First-principles data

When vacancy-mediated migration of lithium in cubic nickel monoaluminide in Pm-3m (substitutional on the Ni site, paired with a Ni vacancy, chemical potentials limited by the elemental phases or spontaneous vacancy formation, competing compounds neglected) is calculated with PBEsol on r2SCAN geometries (remark: the same calculation in r2SCAN missed its lab check; an upper bound; diffusion in real samples may be far faster), the activation energy of diffusion with equilibrium vacancies (Ni-rich) is 3.77 eV and the activation energy of diffusion with equilibrium vacancies (Al-rich) is 2.65 eV.